Simulation summary

tetragonal silver selenogallate [P4̄m2] was studied in LAK, where its theoretical energy gap equals 0.6 eV. Experimentally, AgGaSe2 (chalcopyrite, I-42d) has a band gap of 1.8 eV (298 K). Within HISS, VTa4TiC6 [P-3m1] is found to have a theoretical energy gap of 0.0 eV. tetragonal Nb₂S [P4/nmm] (+3% [110] uniaxial strain, lateral dimensions fixed) was studied in HSEsol, where its theoretical energy gap equals 0.0 eV. Within CAM-B3LYP, orthorhombic NaCa₂TaO₅ [Immm] is found to have a theoretical energy gap of 7.9 eV.